ordered Hf0.5Zr0.5O2 in Pc, no. 7, La_Zr, net spin 2 μB at charge +1 and 1 μB at charge 0
functional: r2SCAN
remark: the same atoms are lower as another defect; one charge would lose its carrier to a band; such values missed their lab check
effective phonon energy at charge +1, +1/0 configuration coordinate: 24 meV
Franck–Condon relaxation energy in charge state 0 after a vertical transition from charge state +1: 0.90 eV
Huang–Rhys factor in charge state 0, starting from the geometry of charge state +1: 23
effective phonon energy at charge 0, +1/0 configuration coordinate: 31 meV
PL FWHM (0 K, electron capture, initial charge +1): 0.43 eV

InGaZnO4 in P2/m, Hf on In's site next to interstitial O, with its cations ordered, on the In site with 6 O neighbours at a mean 2.19 Å, net spin 1 μB at charge +2 and 0 μB at charge +1
functional: r2SCAN
remark: one charge would lose its carrier to a band; such values missed their lab check
effective phonon energy at charge +2, +2/+1 configuration coordinate: 22 meV
Franck–Condon relaxation energy in charge state +1 after a vertical transition from charge state +2: 1.18 eV
Huang–Rhys factor in charge state +1, starting from the geometry of charge state +2: 34
effective phonon energy at charge +1, +2/+1 configuration coordinate: 31 meV
PL FWHM (0 K, electron capture, initial charge +2): 0.54 eV